Computed values

According to r2SCAN+D4, Er2SbI2 [P-3m1] (remark: 4f moments left out) has a net magnetic moment μ of 0.00 μB per atom. According to r2SCAN meta-GGA, BaSc2F8 [C2/m] has a net magnetic moment μ of 0.00 μB per atom. According to r2SCAN+rVV10, GaAlSe3 (gallium aluminum selenide) [Cc] has a net magnetic moment μ of 0.00 μB per atom. According to r2SCAN+rVV10, WHg7As16 (tungsten mercury arsenide) [P1] (remark: the magnetic order is undecided) has a net magnetic moment μ of 0.00 μB per atom. At the r2SCAN meta-GGA level, lead metaniobate (PbNb2O6) [C2/m] shows a net magnetic moment μ of 0.00 μB per atom. According to r2SCAN+rVV10, NaYS4 (sodium yttrium sulfide) [P4/nbm] has a net magnetic moment μ of 0.00 μB per atom. According to r2SCANh, RhAl15Bi8As8 (rhodium aluminum bismuth arsenide) [C2] has a net magnetic moment μ of 0.00 μB per atom. According to r2SCAN meta-GGA, orthorhombic zinc metasilicate pyroxene has a net magnetic moment μ of 0.00 μB per atom. According to r2SCANh, Mg16Sn15RuO48 (magnesium tin ruthenium oxide) [R3] (remark: the magnetic order is undecided) has a net magnetic moment μ of 0.03 μB per atom. According to r2SCAN meta-GGA, octasulfur monoxide (S8O) [Pca2_1] has a net magnetic moment μ of 0.00 μB per atom. According to r2SCAN meta-GGA, Ba2YAg5S6 [C2/m] has a net magnetic moment μ of 0.00 μB per atom. At the r2SCAN meta-GGA level, the W-Rh-Ir compound W23Rh48Ir [Pm] shows a net magnetic moment μ of 0.00 μB per atom.